Calculated properties

| compound | symmetry | case | functional | work function [eV] | experiment |
|---|---|---|---|---|---|
| NaTa3N5(110) surface | No. 63 | - | DFT (r2SCAN) | 2.14 | - |
| L12 ScIr3(111) surface | - | - | r2SCAN+rVV10 | 4.59 | - |
| Ti5Te(001) surface | No. 12 | - | DFT (r2SCAN) | 3.67 | - |
| Sc2RhGa | Fm-3m | (110) surface | r2SCAN+rVV10 | 3.77 | - |
| Li2BaPt3(20-21) surface | No. 191 | - | DFT (r2SCAN) | 2.99 | - |
| Zr2Se | P63/mmc | (10-10) surface | DFT (r2SCAN) | 4.07 | - |
| ThNi2Si2(103) surface | No. 129 | spin polarisation off | DFT (r2SCAN) | 3.98 | - |
| titanium tritelluride(001) surface | No. 11 | - | optB86b-vdW | 4.87 | - |
| Li4CuAgGe2(10-14) surface | No. 166 | - | r2SCAN+rVV10 | 2.69 | - |
| V | Im-3m | (310) surface | DFT (PBEsol) | 3.93 | V (Im-3m): work function 4.3 eV (bulk) |
| BaNbS3(11-20) surface | No. 194 | - | DFT (PBEsol) | 4.23 | - |
| Mo2N | I41/amd | (001) surface | r2SCAN+rVV10 | 3.81 | Mo2N (phase not stated): work function 5.33 eV |
| BaTaS3(11-20) surface | No. 194 | - | r2SCAN+rVV10 | 3.75 | - |
| Gd3Ni2Ga9(011) surface | No. 71 | - | DFT (r2SCAN) | 4.10 | - |
| Nb5Si3B(11-20) surface | No. 193 | - | DFT (r2SCAN) | 4.50 | - |
| delta-AuSn | P63/mmc | (20-21) surface | RPBE | 4.21 | - |
| La2MgAl3(10-17) surface | No. 166 | - | r2SCAN+rVV10 | 3.28 | - |
| ScZr2Si2 | P4/mbm | (201) surface | r2SCAN+rVV10 | 4.10 | - |
| tetragonal lanthanum dicarbide(110) surface | No. 139 | - | r2SCAN+rVV10 | 2.26 | - |
| ZrNb3C4(01-15) surface | No. 166 | - | DFT (PBEsol) | 3.18 | - |
| Nb2ReB2 | P4/mbm | (201) surface | DFT (r2SCAN) | 4.58 | - |
| pentavanadium trisilicide(321) surface | No. 140 | - | DFT (r2SCAN) | 4.22 | - |
| Er2InTe(10-14) surface | No. 166 | - | DFT (r2SCAN) | 3.79 | - |
| Tm2Ir2Cu(001) surface | No. 71 | - | DFT (r2SCAN) | 2.53 | - |
| Pt15AlSn4(113) surface | No. 123 | - | DFT (r2SCAN) | 4.94 | - |
| LaAu2Ga2(112) surface | No. 129 | - | DFT (r2SCAN) | 3.86 | - |
| AcCu3(10-10) surface | No. 194 | - | DFT (r2SCAN) | 2.60 | - |
| Ti3PdO(101) surface | No. 140 | - | DFT (r2SCAN) | 4.34 | - |
| CaMgPd | Pnma | (100) surface | r2SCAN+rVV10 | 2.74 | - |
| LaTiBi3 | Pbcm | (110) surface | r2SCAN+rVV10 | 4.19 | - |
| Tb2PdAg(110) surface | No. 225 | - | DFT (r2SCAN) | 3.23 | - |
| BaPdBi | Pnma | (211) surface | DFT (PBEsol) | 3.21 | - |